Task: estimate the r2SCAN result for Pd diffusion along the Σ11 (113)[1-10] symmetric tilt grain boundary in fcc Rh (remark: this method missed its lab check).
Answer: energy of the substitutional Pd above the most stable state of Pd there 0.00 eV and energy of the pair of substitutional Pd and a vacancy on Rh sites above the most stable state of Pd there 1.42 eV